O-modified Al(110) (1.1 O nm⁻² added to the bare surface), recoil ejection of O from the surface, PKA: outermost O with 3 O–Al bonds to the surface, direction: outward normal, cell: 0.90 nm², temperature: 0 K by r2SCAN molecular dynamics (remark: this method missed its lab check on differences between elements' cohesive energies) -> min. recoil energy required for ejection 8.84 eV, recoil threshold energy normalised by the frozen-atom removal energy 1.25
initially bare cubic TaN(100), then modified (N replaced by 3 F: 5.2 per nm²), recoil ejection of F from the surface, PKA: outermost F with 2 F–Ta bonds to the surface, direction: outward normal, cell: 0.77 nm², temperature: 0 K by r2SCAN molecular dynamics (remark: not checked against measurements; the fragment may still share charge with the slab where its flight was stopped) -> min. recoil energy required for ejection 6.14 eV, recoil threshold energy normalised by the frozen-atom removal energy 1.01